Simulation summary

r²SCAN predicts that a neutral vacant Ru site (site 2 of 2) in Ti5Ru4Zn (space group P4/mmm) (40-atom simulation cell) has a mean outward shift of the defect site's first shell of neighbours of -0.057 Å and a largest shift of a host atom of 0.075 Å. r²SCAN predicts that La3Pt2NiIn3 (space group P-62m) has a formation energy of -0.93 eV per atom. r2SCAN+SOC gives Hf-site Ti in HfPd2Cu (space group Pmmn) (sublattice concentration 1/8) (remark: doubtful: it includes the strain energy of another functional's geometry) a substitution energy of 0.51 eV. r2SCAN+D3(BJ) predicts that BaSb2B2O7 (space group R32) has a hole mass (harmonic mean over directions) of 1.115 m_e.